formula & symmetry & case & method & remark & result \\
\hline
NaInBi & P4/nmm & - & r2SCAN+rVV10 & - & ρ 5.90 g/cc; formation energy with respect to competing phases 80 meV/atom; cohesive energy of the solid 2.32 eV atom⁻¹; N(EF) 0.32 per eV per atom \\
YNbN2 & R3m & - & HSE06 hybrid DFT & - & computed band gap Eg 0.46 eV \\
Sr4Sb2Se & I-42d & (100) face & r2SCAN+rVV10 & may be polar & surface energy σ 0.88 J m-2 \\
WBO3 & P6_322 & - & r2SCAN+U & - & ρ 7.77 g/cc; formation energy with respect to competing phases 96 meV/atom \\